Nb3MoS7Se in R3m, neutral Nb vacancy (site 3 of 3), 36-atom cell
functional: HSE06 hybrid DFT
density of states within about 0.4 eV of the Fermi energy: 0.402 states/eV per atom

trigonal Fe5Ge in P-3m1
functional: SOGGA
density of states within about 0.4 eV of the Fermi energy: 0.840 states/eV per atom
spin polarization ratio near the Fermi energy: -21.06 %
max. atomic spin moment m_s: 2.467 μB

orthorhombic Y5AgZn2 in Fmmm, Cd at the Zn position (Cd_Zn), 1 in 8
functional: r²SCAN+SOC
density of states within about 0.4 eV of the Fermi energy: 1.042 states/eV per atom

tetragonal PdCuZnAl in P4mm
functional: HISS
density of states within about 0.4 eV of the Fermi energy: 0.205 states/eV per atom

orthorhombic TiRh2Al8 in Immm
functional: r2SCAN meta-GGA
density of states within about 0.4 eV of the Fermi energy: 0.338 states/eV per atom

rocksalt ScS, B at the S position (B_S), 6.25% B
functional: HSE06 hybrid DFT
density of states within about 0.4 eV of the Fermi energy: 0.433 states/eV per atom

Nb14MoIn in P4/mmm, Ta substituting for Nb (site 2 of 5), 1 in 28
functional: r2SCAN meta-GGA
density of states within about 0.4 eV of the Fermi energy: 1.035 states/eV per atom

trigonal In3Al3P5Sb in P3m1
functional: r2SCAN meta-GGA
density of states within about 0.4 eV of the Fermi energy: 0.064 states/eV per atom

rhombohedral NiCu2Al2 in R-3m, Li at the Ni position (Li_Ni), 1 in 7
functional: GGA-PBEsol
density of states within about 0.4 eV of the Fermi energy: 0.529 states/eV per atom

tetragonal AuAg3 in I4/mmm, Cu at the Au position (Cu_Au), 1 in 8
functional: GGA-PBEsol
density of states within about 0.4 eV of the Fermi energy: 0.269 states/eV per atom

monoclinic Ca2Ir2GaAl in C2/c
functional: optPBE-vdW
density of states within about 0.4 eV of the Fermi energy: 0.410 states/eV per atom

orthorhombic La2Pt4CuSi3 in C222
functional: GGA-PBEsol
density of states within about 0.4 eV of the Fermi energy: 0.543 states/eV per atom